| formula | symmetry | case | theory | result |
|---|---|---|---|---|
| SrLaSe2 | P4/mmm | spin-orbit: if heavy | phonons alone in r²SCAN, at 300 K | phonon-limited electrical resistivity at 300 K (r2SCAN, including any spin-orbit correction) 20.26 uOhm cm; electron λ_mfp (300 K, r2SCAN, any SOC correction applied) 11.2 nm |
| Ni5Ag7Zn2Al2Ge2 | P4/mmm | spin-orbit: if heavy | phonons alone in r²SCAN, at 300 K | phonon-limited electrical resistivity at 300 K (r2SCAN, including any spin-orbit correction) 11.70 uOhm cm; electron λ_mfp (300 K, r2SCAN, any SOC correction applied) 15.1 nm |
| zeta-Fe2N-type V2C | - | spin-orbit: if heavy | phonons alone in r²SCAN, at 300 K | phonon-limited electrical resistivity at 300 K (r2SCAN, including any spin-orbit correction) 49.83 uOhm cm; electron λ_mfp (300 K, r2SCAN, any SOC correction applied) 4.4 nm |
| ScTi2B6 (scandium titanium boride) | P6/mmm, No. 191 | spin-orbit: if heavy | phonons alone in r²SCAN, at 300 K | phonon-limited electrical resistivity at 300 K (r2SCAN, including any spin-orbit correction) 7.88 uOhm cm; electron λ_mfp (300 K, r2SCAN, any SOC correction applied) 23.0 nm |
| intermetallic TaZn3 | Pm-3m, No. 221 | spin-orbit: if heavy | the Boltzmann equation for a metal (on r²SCAN's electron-phonon coupling, with PBEsol's spin-orbit correction) | phonon-limited electrical resistivity at 300 K (r2SCAN, including any spin-orbit correction) 11.95 uOhm cm; minimum over directions of the phonon-limited resistivity ρ at 300 K (r2SCAN, with SOC correction if any) 11.95 uOhm cm; r2SCAN electrical resistivity anisotropy ratio (max/min, including any SOC correction) 1.00; electron λ_mfp (300 K, r2SCAN, any SOC correction applied) 14.0 nm; Drude relaxation time at 300 K (r2SCAN, with any spin-orbit correction) 18.2 fs; line resistivity at 8 nm linewidth and 300 K (square cross-section, r2SCAN with any spin-orbit coupling correction) 33.5 uOhm cm |
| Ta3Re | P4/mmm | spin-orbit: if heavy | the Boltzmann equation for a metal (on r²SCAN's electron-phonon coupling, with PBEsol's spin-orbit correction) | phonon-limited electrical resistivity at 300 K (r2SCAN, including any spin-orbit correction) 8.24 uOhm cm; minimum over directions of the phonon-limited resistivity ρ at 300 K (r2SCAN, with SOC correction if any) 7.63 uOhm cm; r2SCAN electrical resistivity anisotropy ratio (max/min, including any SOC correction) 1.28; electron λ_mfp (300 K, r2SCAN, any SOC correction applied) 10.8 nm; Drude relaxation time at 300 K (r2SCAN, with any spin-orbit correction) 13.5 fs; line resistivity at 8 nm linewidth and 300 K (square cross-section, r2SCAN with any spin-orbit coupling correction) 18.0 uOhm cm |
| intermetallic Sc2TcAu | P4/mmm, No. 123 | spin-orbit: if heavy | the Boltzmann equation for a metal (on r²SCAN's electron-phonon coupling, with PBEsol's spin-orbit correction) | phonon-limited electrical resistivity at 300 K (r2SCAN, including any spin-orbit correction) 16.75 uOhm cm; minimum over directions of the phonon-limited resistivity ρ at 300 K (r2SCAN, with SOC correction if any) 12.84 uOhm cm; r2SCAN electrical resistivity anisotropy ratio (max/min, including any SOC correction) 1.54; electron λ_mfp (300 K, r2SCAN, any SOC correction applied) 11.7 nm; electron mean free time in the Drude model at 300 K 17.6 fs; line resistivity at 8 nm linewidth and 300 K (square cross-section, r2SCAN with any spin-orbit coupling correction) 21.9 uOhm cm |
| Ti2AlC (titanium aluminum carbide) | R-3m, No. 166 | spin-orbit: if heavy | phonons alone in r²SCAN, at 300 K | phonon-limited electrical resistivity at 300 K (r2SCAN, including any spin-orbit correction) 14.45 uOhm cm; electron λ_mfp (300 K, r2SCAN, any SOC correction applied) 12.9 nm |